Computed values

At the HSE06 level, a slab model of the (110) surface of CuNiY (about 9 Å thick, orientation given in the ordered crystal's axes, with zinc in place of the outermost copper) shows a calculated E_gap of 0.00 eV.